Computed values

[r²SCAN] amorphous InGaZnO₄ quenched at 270 K/ps, O atom (bonded to 2 In and 2 Ga at 1.87 to 2.28 Å), defect-free, quenched sample 7 (remark: such values missed their lab check; a learned potential made the glass): quadrupole coupling C_Q of ¹⁷O = 3.15 MHz, field-gradient asymmetry η = 0.79